r²SCAN+D4 predicts that bismuth disulfide (Pa-3, #205) has a mean atomic volume of 25.1 A^3/atom.
PBE gives CoZrP2 (P4/nmm, #129) a mean atomic volume of 14.4 A^3/atom.
PBEsol predicts that W3Mo (Pm-3n, #223) has a mean atomic volume of 15.8 A^3/atom.
MS2 gives ScGaAlN3 (I4mm) (-2% biaxial strain in the (001) plane) a mean atomic volume of 9.6 A^3/atom.